Calculated properties

crystal	symmetry	case	method	electronic density of states near the Fermi level (within about 0.4 eV) [states/eV per atom]	maximum local spin moment [Bohr magnetons]	E_strained − E_unstrained [meV atom⁻¹]	half-trace of the in-plane stress tensor (compression negative) [GPa]
GdIr₂Si₂	I4/mmm, #139	under biaxial strain of +2% in the (001) plane, other dimensions fixed	hybrid DFT (HSE06)	0.246	7.141	19.14	8.874